First-principles data

When Ni8InB15O32 (space group P1) is calculated with r2SCAN+U, the modulus of rigidity is 102 GPa and the Young's modulus is 260 GPa. When SnCdAsP (space group Cc) is calculated with r2SCAN+rVV10, the modulus of rigidity is 28 GPa and the Young's modulus is 73 GPa. When Cu4Sm3Ge4 (space group Immm) is calculated with r²SCAN, the modulus of rigidity is 67 GPa and the Young's modulus is 166 GPa. When Sc3Hf2Si4 (space group Pnma) is calculated with r²SCAN, the modulus of rigidity is 68 GPa and the Young's modulus is 171 GPa. When MoHf15O32 (space group Cm) is calculated with r²SCAN, the modulus of rigidity is 102 GPa and the Young's modulus is 268 GPa. When Ba7Ca2Mn5O20 (space group R-3m) is calculated with r2SCAN+U, the modulus of rigidity is 48 GPa and the Young's modulus is 123 GPa. We ran r²SCAN on Mg2CdO3 (space group P-3m1) and found that its modulus of rigidity is 90 GPa and its Young's modulus is 227 GPa. We ran r2SCAN+U+rVV10 on Fe10OF19 (space group Amm2) and found that its modulus of rigidity is 33 GPa and its Young's modulus is 91 GPa. When NaCd2In6 (space group P42/mnm) is calculated with r2SCAN+rVV10, the modulus of rigidity is 7 GPa and the Young's modulus is 20 GPa. We ran r2SCAN+rVV10 on 4H-GaSe and found that its modulus of rigidity is 20 GPa and its Young's modulus is 49 GPa. When NiCuO2 (space group C2/m) is calculated with r2SCAN+U, the modulus of rigidity is 70 GPa and the Young's modulus is 185 GPa. We ran r2SCAN+rVV10 on AgGa5Se8 (space group P-42m) and found that its modulus of rigidity is 20 GPa and its Young's modulus is 53 GPa. We ran r2SCAN+rVV10 on Bi2TlCa (space group P4/mmm) and found that its modulus of rigidity is 16 GPa and its Young's modulus is 42 GPa. We ran r²SCAN on Tc2WTi (space group Fm-3m) and found that its modulus of rigidity is 141 GPa and its Young's modulus is 361 GPa. When Sc3Te2Se2 (space group C2/m) is calculated with r²SCAN, the modulus of rigidity is 34 GPa and the Young's modulus is 86 GPa. We ran r²SCAN on La4As3 (space group I-43d) and found that its modulus of rigidity is 31 GPa and its Young's modulus is 81 GPa. When HgGeTe (space group Pnma) is calculated with r2SCAN+rVV10, the modulus of rigidity is 17 GPa and the Young's modulus is 44 GPa. We ran r²SCAN on Cu9Mg2La (space group P63/mmc) and found that its modulus of rigidity is 44 GPa and its Young's modulus is 117 GPa. We ran PBEsol on PrNiSi2 (space group Cmcm) and found that its modulus of rigidity is 74 GPa and its Young's modulus is 186 GPa. We ran r²SCAN on Ti5Si (space group R32) and found that its modulus of rigidity is 53 GPa and its Young's modulus is 140 GPa. We ran r²SCAN on Rh23CrNb8 (space group P4/mmm) and found that its modulus of rigidity is 151 GPa and its Young's modulus is 380 GPa. When Sn2InBr5 (space group I4/mcm) is calculated with r2SCAN+rVV10, the modulus of rigidity is 11 GPa and the Young's modulus is 27 GPa. We ran r²SCAN on Rh3Ca2Si5 (space group C2/c) and found that its modulus of rigidity is 67 GPa and its Young's modulus is 172 GPa. When La2Ni (space group C2/m) is calculated with r²SCAN, the modulus of rigidity is 12 GPa and the Young's modulus is 32 GPa. When ZrGd2O5 (space group Cmcm) is calculated with r²SCAN, the modulus of rigidity is 44 GPa and the Young's modulus is 120 GPa. We ran r²SCAN on NiCaGe (space group Pnma) and found that its modulus of rigidity is 39 GPa and its Young's modulus is 101 GPa. We ran r²SCAN on Al2Mn (space group P4/mmm) and found that its modulus of rigidity is 74 GPa and its Young's modulus is 174 GPa. When SbB3O6 (space group C2) is calculated with r2SCAN+rVV10, the modulus of rigidity is 44 GPa and the Young's modulus is 108 GPa. We ran r2SCAN+rVV10 on MgAl2Se4 (space group R-3m) and found that its modulus of rigidity is 20 GPa and its Young's modulus is 51 GPa. We ran r2SCAN+rVV10 on MgBr2 (space group R-3m) and found that its modulus of rigidity is 12 GPa and its Young's modulus is 31 GPa. We ran r²SCAN on YCe6O12 (space group R-3) and found that its modulus of rigidity is 64 GPa and its Young's modulus is 167 GPa. We ran r²SCAN on Ni9TaSb2 (space group Pmmn) and found that its modulus of rigidity is 64 GPa and its Young's modulus is 174 GPa.